formula  space group  case  method  remark  substitution energy [eV]
ScAl2N3  Cm, no. 8  Mg_{Sc} defect (site 2 of 2), 1-in-6 replacement  SCAN+rVV10  doubtful: it includes the strain energy of another functional's geometry  3.58
Zr3AlC2 MAX phase  P63/mmc  Zn substituting for Al, 1 in 6  SevenNet-0 (machine-learned potential)  -  0.45
SrLu2O4  Cmcm, no. 63  Ca_{Sr} defect, 1-in-4 replacement  r²SCAN+rVV10  -  -0.12
SrInAlGe2  P3m1, no. 156  Ga_{Al} defect, 1-in-9 replacement  rev-vdW-DF2  doubtful: it includes the strain energy of another functional's geometry  0.18
AsNbO4  P-1, no. 2  Si_{As} defect, 1-in-6 replacement  r²SCAN  doubtful: it includes the strain energy of another functional's geometry  -1.59
Pt7Cu5  C2, no. 5  Ni_{Pt} defect (site 3 of 5), 1-in-21 replacement  MACE-MPA-0 (machine-learned potential)  -  0.07
Zr4C2SbS  P-6m2, no. 187  Hf_{Zr} defect (site 1 of 2), 1-in-16 replacement  r²SCAN+rVV10+SOC  -  0.14
VAu3  Pmmn, no. 59  Nb_{V} defect, 1-in-8 replacement  PBEsol  -  -0.38
TiTa2  I4/mmm, no. 139  Sn_{Ta} defect, 1-in-18 replacement  HSE06  doubtful: it includes the strain energy of another functional's geometry  -1.66
CeNiAs  P-6m2, no. 187  Si_{As} defect, 1-in-8 replacement  PET-OMat-S (machine-learned potential)  -  0.75
SnPtS3Te  P3m1, no. 156  N_{S} defect (site 2 of 3), 1-in-12 replacement  r²SCAN+rVV10  -  3.65
Hf2S  P63/mmc  V substituting for Hf, 1 in 16  LDA  doubtful: it includes the strain energy of another functional's geometry  1.62